Formula; Symmetry; Case; Method; Remark; Result
amorphous oxide of Ga and Zn in the atomic ratio 1:2; -; O atom (bonded to 2 Ga and 1 Zn at 1.82 to 1.95 Å), quenched sample no. 3, free of defects; r²SCAN; "such values missed their lab check; a learned potential made the glass"; "¹⁷O quadrupolar coupling constant C_Q 4.84 MHz; electric field gradient asymmetry parameter 0.35"
interstitial hydrogen close to the interface of o-HfO2(100) with amorphous SiO2; -; amorphous SiO2 layer, 0.7 Å away from interface 1, bonded to 1 oxygen when the charge is +1 and to 1 silicon when it is -1; HSE06; one site in one model; "M_tot (spin) for charge state -1 0.00 μ_B; shortest interatomic distance from the H atom to a bonded neighbour, Si, charge state -1 1.480 Å; intrinsic atomic orbital (IAO) partial charge of H in charge state -1 -0.16 e"
ruthenium oxide; P42/mnm, #136; decohesion between adjacent (100) planes, rutile phase, oxygen termination on both faces, cut through a 0.50 Å interlayer gap; r²SCAN; not checked against measurements; Griffith work of fracture after relaxation in a 1×1 in-plane cell (both fracture surfaces together) 3.52 J m-2
amorphous HfO2 surface at a coverage of 6.7 F atoms per nm²; -; "surface Hf atom (bonded to 3 F and 3 O, and to Cl of the adsorbate; 2.6 Å below the adsorbate-free surface's top heavy atom) beside intact adsorbed TiCl4, coverage 0.84 × 10¹⁴ cm⁻²"; r2SCAN on r2SCAN+rVV10 geometries; "one small patch, and a learned potential made the glass; the surface is metastable, as it has a lower form; a bond of the surface opens"; "Bader charge on Hf in the ground state 2.70 e; Bader charge of Hf with the core hole (hole charge included) 2.87 e"
reaction Al(CH3CH(CH2)CH3)(CH3)* → Al(CH3CH(CH2)CH3)* + CH3* on Al-terminated D023-ZrAl3(110); -; -; harmonic transition-state theory on rev-vdW-DF2; "this method missed its lab check on barriers; no saddle, as the path falls straight to the products"; "200 °C forward rate constant, log10(k/s⁻¹) 12.6; 300 °C forward rate constant, log10(k/s⁻¹) 12.5; 400 °C forward rate constant, log10(k/s⁻¹) 12.5; log10 of the backward rate constant in site⁻¹ s⁻¹ at 300 °C and unit coverages 11.1"
(0001)-oriented α-Al2O3 with its surface hydroxylated to 15.3 bridging OH per nm²; -; "C atom (in C4H12N2Zr; bonded to 3 H and N; one of 4 alike) of the adsorbed product of the step O-H* + O-Zr(NMe2)3* → (O)2Zr(NMe2)2* + HNMe2 (earlier: Zr(NMe2)4 binds at O-H and loses NMe2 as HNMe2), coverage 0.73 × 10¹⁴ cm⁻²"; PBEsol ΔSCF on r2SCAN+rVV10 geometries; "not checked against measurements; the product may have lower forms"; C 1s core-level shift (CLS) vs. gas-phase Zr(NMe2)4 C bonded to 3 H and N, mean of 8 alike atoms -1.12 eV
α-quartz SiO2(10-10) with 7.6 vicinal silanols per nm²; -; ordered monolayer of the aminosilane C8H21NSi (O-H* + R-SiMe2(NMe2) → O-SiMe2R* + HNMe2, R = butyl), packing density 2.55 molecules/nm², 2 per supercell; rev-vdW-DF2; -; "number of gauche defects in the tails 0 per cell; mean count of surface attachment bonds 1 per molecule; mean d(Si_mol–O_surf) 1.71 Å"
low-density amorphous InGaZnO4 (5.24 g/cm³); -; O atom (neighbours In at 2.11 Å (which has 6 O), In at 2.16 Å (5 O), In at 2.17 Å (6 O), In at 2.37 Å (6 O)), non-defective cell, melt-quench realization 8, spectrum broadened by 1 eV, photon energies calibrated using the experimental ZnO peak; r2SCAN with half a core hole; "not checked against measurements; a learned potential made the glass"; "O K-edge XAS peak cross-section (1st of 3 peaks) 1.50 Mb; X-ray absorption cross-section σ at the 2nd of 3 O K-edge peaks 1.26 Mb; maximum cross-section of the 3rd of 3 peaks in the O K-edge absorption spectrum 0.42 Mb"
4H-silicon carbide; -; vacancy–Al defect pair (V_Si–Al_Si), hk configuration on Si sites, total magnetic moment 3 μ_B for q = -2 and 2 μ_B for q = -3; HISS; "the spin is unsure; the pair isn't bound at some charges; this method missed its lab check"; "transition level ε(2−/3−) measured from the VBM 3.06 eV; transition level ε(2−/3−) measured down from the CBM 0.62 eV"
silicon carbodiimide nitride; Aea2, #41; interstitial P; r2SCAN with HSE06 band edges; "a lower state may be missing; an unsure finite-size correction; a charge may not be stable; the host's gap may be too narrow"; "transition level ε(3+/2+) measured from the VBM 0.80 eV; transition level ε(3+/2+) measured down from the CBM 4.98 eV; transition level ε(2+/+) measured from the VBM 0.88 eV; transition level ε(2+/+) measured down from the CBM 4.90 eV"
N2O* → N2* + O* on Mo(110) precovered with 1.7 C6H6/nm²; -; simulation cell of 1.75 nm² in the surface plane; harmonic transition-state theory on optB88-vdW//rev-vdW-DF2; the same calculation in rev-vdW-DF2 missed its lab check on clean surfaces' barriers; "log10 of the backward rate constant in site⁻¹ s⁻¹ at 300 °C and unit coverages -15.5; log10 of the reactive uptake coefficient at 300 °C, excluding site blocking by the layer 0.0"
wet-etch reaction in which aqueous F⁻ breaks the Si-Si bond of silicon modeled as a Si(SiH3)(OH)2-SiH3 cluster; -; with 4 extra explicit water molecules and 1 M etchant, via an associative route; DLPNO-CCSD(T)/CBS//B3LYP-D4 plus ωB97M-V/SMD solvation; "this method missed its lab check; the change with temperature is unreliable"; base-10 logarithm of the per-bond Eyring rate in s⁻¹ at 80 °C and an etchant concentration of 1 mol L⁻¹ 4.5
Zn4SeS3; P-43m, #215; interstitial Ru, chemically ordered alloy; r²SCAN; "the spin is unsure; a lower state may be missing"; "no. of unpaired electrons for defect charge +2 0.0; no. of unpaired electrons for defect charge +1 1; no. of unpaired electrons for defect charge 0 2; no. of unpaired electrons for defect charge -1 1; Ru local moment for q = +1 (PAW sphere) 0.84 μ_B; Ru local moment for q = 0 (PAW sphere) 1.69 μ_B"
vapor-phase addition of H2O to the tungsten complex W((CH3)3CN)2(N(CH3)2)2 to form W((CH3)3CNH)((CH3)3CN)(N(CH3)2)2(OH); -; -; transition-state theory with Eckart tunneling on PBE0-D3(BJ)//ωB97X-D3(BJ); "not checked against measurements; may be far slower at low pressure"; "log10 k_HPL at 100 °C (k in cm³/molecule/s) -19.3; log10 k_HPL at 200 °C (k in cm³/molecule/s) -18.3; log10 k_HPL at 300 °C (k in cm³/molecule/s) -17.7; log10 k_HPL at 400 °C (k in cm³/molecule/s) -17.1"
polar o-phase (Pca21) Hf0.5Zr0.5O2 (001) film with 6 layers of metal ions and vacuum on both sides; -; polar c axis, alternating Hf and Zr planes, 4 H2O adsorbed on each surface per 26 Å² cell, surfaces labeled by the as-cut polarization; r2SCAN+rVV10; "not checked against measurements; the film left that phase as it relaxed, and what it became depends on the search; some molecules are loosely bound and turn easily; sensitive to the arrangement of H; the k-mesh can miss a band edge"; "ionization potential (IP) of the negative polar face 6.77 eV; electron affinity of the negative polar surface 2.58 eV"
C-type dysprosium(III) oxide; -; interstitial Au; r²SCAN; "the spin is unsure; a lower state may be missing; 4f moments left out"; "no. of unpaired electrons for defect charge +4 1; no. of unpaired electrons for defect charge +3 0.0; no. of unpaired electrons for defect charge +1 0.0; no. of unpaired electrons for defect charge -1 0.0; Au local moment for q = +4 (PAW sphere) 0.25 μ_B"
Si(100)-(2×1):Cl with one Cl on each dimer atom; -; etch step (*Si)2(*SiCl)SiCl + Br(g) → Si-Br-Si, with the radical bridging the two atoms whose bond has parted (Br• breaking the Si-Si dimer bond), lateral cell area of 1.18 nm²; RPBE//r2SCAN+rVV10; "not checked against measurements; without the halogen atom's spin-orbit coupling"; adsorption energy of the unreacted molecule (negative = exothermic) -0.01 eV
HfO2:(Y,V) in the polar Pca2₁ phase, on 9.38% and 9.38% of cation sites respectively; -; no applied stress, one quasirandom Hf26Y3V3O64 supercell, single-domain homogeneous reversal by way of the T phase (P4_2/nmc); HSE06 on r2SCAN+rVV10 geometries; not checked against measurements; transition-state energy for polarization switching, relative to the initial polar state 43.5 meV per formula unit
the aqueous cleavage of the Si-O bond of SiF3-OSiH3 (a cluster model of SiO2) by acid hydrolysis with H3O⁺; -; 2 further explicit waters, etchant at 1 mol/L, associative path; LC-ωPBE-D3(BJ)/SMD//B3LYP-D4; "this method missed its lab check; in ωB97M-V/SMD it lies below a neighboring minimum, so is no barrier from that side; probably too high, as the hydronium must stay beside the bond"; relative Gibbs energy of TS3 (Si-O scission, 25 °C, separated reactants = 0) 67.0 kJ/mol
hydrogen-passivated (2×1) reconstruction of the germanium (001) surface, outside the reaction site; -; "reaction AsH2C(CH3)3(g) → AsHC(CH3)3* + H* (dissociative adsorption; AsHC(CH3)3 goes to the Ge atom and H to the Sn atom) at the two atoms of one dimer (bare Ge and bare Sn), 2.56 nm² slab cell"; r2SCAN+rVV10; -; "ZPE contribution to the surface reaction barrier Ea, referenced to the adsorbed reactant -0.09 eV; ZPE(TS) − ZPE(separated reactants) -0.07 eV; zero-point energy correction to the adsorption energy before reaction 0.02 eV; zero-point energy correction to the reaction energy from the separated reactants to the product -0.02 eV"
rhombohedral lanthanum aluminum oxide; -; Al-site Ca; HSE06; -; "nearest-neighbour Ca–O distance, charge state +1 2.11 Å; displacement of Ca from the lattice site in charge state +1 0.08 Å; nearest-neighbour Ca–O distance, charge state 0 2.11 Å; displacement of Ca from the lattice site in charge state 0 0.06 Å; nearest-neighbour Ca–O distance, charge state -1 2.12 Å; displacement of Ca from the lattice site in charge state -1 0.00 Å"
gallium(III) nitride; P63mc, #186; N_i at a perfect screw dislocation on the basal plane, Burgers vector 1/3⟨11-20⟩, line along ⟨11-20⟩, core structure: shuffle set, in the middle of a six-membered ring, one defect per 12.7 Å of line; r²SCAN; this method missed its lab check in Si; "binding energy to the dislocation (positive = attractive) for a mid-gap Fermi level, charge state 0 at the core and +1 in the bulk 2.63 eV; defect–dislocation interaction energy at defect charge q = +1, with attraction counted as positive 2.10 eV; defect–dislocation interaction energy at defect charge q = 0, with attraction counted as positive 2.93 eV; defect–dislocation interaction energy at defect charge q = -1, with attraction counted as positive 3.71 eV"
amorphous oxide of In and Ga in the atomic ratio 2:1; -; "O atom (bonded to 3 In; 3.72 Å from the defect) at an O vacancy holding one H (charge +1; as H on metal; the missing O was bonded to 3 In and 1 Ga; nearest metals In at 2.2 Å, In at 2.2 Å, In at 2.2 Å, Ga at 2.3 Å and Ga at 4.0 Å)"; HSE06 on r2SCAN geometries; "such values missed their lab check; a learned potential made the glass"; ¹⁷O quadrupolar coupling constant C_Q -5.73 MHz
Sn at the [1-100](11-24) STGB in hcp Ru (tilt axis [1-100], boundary plane (11-24)); -; Ru substitutional site, 2.6 Å off the boundary plane, 1 solute/0.65 nm²; r²SCAN; this method missed its lab check; E_seg vs. substitutional solute in bulk Ru (E_seg < 0: segregation favored) 0.16 eV
a-InGaZnO (In:Ga:Zn = 10:1:1); -; "O atom (bonded to 4 In; 2.98 Å from the defect) at an O vacancy with one H 2.3 Å away (charge -1; as H on metal; the missing O was bonded to 3 In; the metals nearest to the vacant site are In at 1.5 Å, In at 1.9 Å, In at 2.3 Å, In at 3.1 Å and In at 3.5 Å)"; HSE06 on r2SCAN geometries; "such values missed their lab check; a learned potential made the glass; it may ionize in a larger cell; metals trap two of the electrons, and in HSE06 such forms are almost never as stable as charge +1"; ¹⁷O quadrupolar coupling constant C_Q -1.03 MHz
W; Im-3m; solute Ag on the (110) surface, unreconstructed, with the step along [1-11], on the vicinal (5 4 -1) surface with terraces 11.6 Å wide, one Ag per 8.2 Å of step, with Ag attached to the step as an adatom; PBEsol; converged only to about 0.04 eV; change in work function (Φ − Φ_clean) -0.08 eV
rhombohedral barium titanium oxide; R3m, #160; interstitial Pt; r²SCAN; this charge state isn't settled; "nearest-neighbour Pt–O distance, charge state +6 1.92 Å; nearest-neighbour Pt–O distance, charge state +1 2.03 Å"
2H-MoSe2 (P63/mmc) substitutionally doped with bromine to 3.2×10²⁰ cm⁻³ (1% of the selenium sites); -; bulk layered host at its undoped r2SCAN+rVV10 lattice constants, regularly spaced neutral dopants, without spin-orbit effects; r2SCAN on r2SCAN+rVV10 geometries; "not checked against measurements; the mass is rough, as the band is strongly mixed"; v_doped/v_undoped (band velocity at the Fermi surface, supercell folding corrected) 1.02
MgZnO2; Pmc21, #26; Mg-site La, chemically ordered alloy; DD-RSH-CAM; -; "nearest-neighbour La–O distance, charge state +1 2.23 Å; displacement of La from the lattice site in charge state +1 0.04 Å"
a-InGaZnO (In:Ga:Zn = 1:3:6); -; "In atom (bonded to 6 O; 3.61 Å from the defect) at an O vacancy (charge +2; the missing O was bonded to 1 Ga and 3 Zn; nearest metals Zn at 1.7 Å, Ga at 2.3 Å, Ga at 2.6 Å, Zn at 2.8 Å and Zn at 2.8 Å)"; LAK on r2SCAN geometries; "such values missed their lab check, which had only other elements; a learned potential made the glass; includes a lasting rearrangement of the glass"; C_Q(¹¹⁵In) 231 MHz
hydroxylated monoclinic ZrO2(-111), with 4.5 bridging OH per nm²; -; "C atom (bonded to H, C and N; 1.6 Å above the adsorbate-free surface's top heavy atom) of intact adsorbed imidazole, coverage 0.75 per nm²"; HSE06 ΔSCF on r2SCAN+rVV10 geometries; its lab check passed, but had no case like this; C 1s core ionization energy (relative to the vacuum level of the surface with no adsorbate, calibrated using one experimental peak) 290.68 eV
rhodium silicide; Pnma, #62; interstitial Mg; PBEsol on r2SCAN geometries; "not checked against measurements; it pushes an atom of Si off its site"; E_sol(Mg) vs. bulk Mg 3.02 eV